DFT results

Calculations on the etch step (*Ge)GeBr3 → *GeBr + GeBr2(g) (GeBr2 leaving; once the site has reacted with 2 Br2) on Br/Ge(100)-(2×1) with Br-Ge-Ge-Br dimers (lateral cell size: 1.28 nm²) with HSE06-D3(BJ)//r2SCAN+rVV10 (remark: not checked against measurements; includes the strain of a crowded layer; may include the relief of strain in an etched pit; other bonds change too) yield a reaction energy with the products still on the surface, before desorption of -0.59 eV.